Computed values

DFT-HSE06 run on C (carbon) (space group No. 227), Mg_C-S_C associate, charge -1, spin 1/2, about Cs symmetry, nucleus: C with 4 C at 1.53 to 1.55 Å, 2.52 Å from the atom with the most spin, mean of 2 alike (remark: this charge is never the stable one; probably depends on the cell's size) finished: smallest-magnitude principal value of the ¹³C hyperfine tensor = 24.3 MHz, ¹³C hyperfine principal value A2 (intermediate in magnitude) = 25.1 MHz, ¹³C hyperfine principal value Azz (largest in magnitude) = 26.4 MHz, core-polarization contribution to the ¹³C isotropic hyperfine coupling constant = 0.43 MHz
DFT-HSE06 run on 4H-SiC (space group P63mc), Ga on Si's site next to Sc on Si's site, 4H polytype, charge -1, spin 1/2, on the hexagonal site of Si and the quasi-cubic site of Si, about Cs symmetry, nucleus: C with 2 Si at 1.82 to 1.83 Å, 1 Ga at 2.00 Å and 1 Sc at 2.12 Å, with the most spin finished: smallest-magnitude principal value of the ¹³C hyperfine tensor = 0.31 MHz, ¹³C hyperfine principal value A2 (intermediate in magnitude) = 1.07 MHz, ¹³C hyperfine principal value Azz (largest in magnitude) = 162 MHz, core-polarization contribution to the ¹³C isotropic hyperfine coupling constant = -62.2 MHz